DFT results

Pd₉Ag₂Au (P3̄m1) by PET-OMat-S (machine-learned potential) → bulk elastic modulus 152 GPa
Hf₃TiZr₄N₂ (Fmmm) by DFT-PBEsol → bulk elastic modulus 151 GPa
ScIn₂N₃ (Immm) by DFT-PBEsol → bulk elastic modulus 189 GPa
ZrTiPbO₂ (Cmcm) by MACE-MPA-0 (machine-learned potential) → bulk elastic modulus 88 GPa
SnPbCdO2Cl2 (Cm) by rVV10 → bulk elastic modulus 36 GPa
V₅Mo₃ (P4/mmm) by MACE-MPA-0 (machine-learned potential) → bulk elastic modulus 238 GPa
A15 Nb₃Pt by DFT-PBEsol → bulk elastic modulus 225 GPa
Nb4N3 (R-3m) by PET-MAD-S 1.6 (machine-learned potential) → bulk elastic modulus 180 GPa